DFT results

Q: What does r2SCAN meta-GGA give for V_N near the SiO2/GaN interface on the polar faces of GaN (5.9 Å into GaN from interface 2, N-polarity (000-1) face of GaN touching SiO2, 4 bonds to Ga) (remark: one site in one model; one charge is only metastable; not converged with the cell's size; the same calculation in HSE06 missed its lab check)?
A: The trap energy ET − EV for the +3/+2 transition, with respect to the GaN valence band is -0.02 eV and the trap energy ET − EV for the +3/+1 transition, with respect to the GaN valence band is -0.04 eV.